DFT results

When substitutional Ge on the Al sublattice at the (211) twin boundary in θ-CuAl2 (Al substitutional site, 1.7 Å off the boundary plane, 1 solute/0.74 nm²) is calculated with DFT (r2SCAN) (remark: not checked against measurements), the ΔE_seg from a substitutional site in bulk CuAl2 (negative = attractive) is 0.03 eV.